formula	system	theory	bond length d(W-H) [Å]	d_min(W–W) [Å]	max. W-W bond distance [Å]	r(W_surf–C_ads) [Å]
bare W(110)	surface W atom (bonded to H and 10 W, and to C of the adsorbate; level with the adsorbate-free surface's top heavy atom) beside intact adsorbed benzotriazole, coverage 0.88 per nm²	r²SCAN+rVV10	2.22	2.66	3.17	2.37